First-principles data

crystal, symmetry, system, method, remark, direct multiphonon capture cross-section at 300 K (electron capture at charge -2) [cm²]
monoclinic HfO₂, "P2₁/c, No. 14", "N interstitial, net spin 1 μB at charge -2 and 0 μB at charge -3", HISS + one-dimensional multiphonon theory with HSE06 coupling, "one charge is never the lowest (negative U); the same atoms are lower as another defect; the carrier changes its orbital on the way; depends on where the coupling is taken; such values missed their lab check badly, and real capture can be far faster", 3.1e-24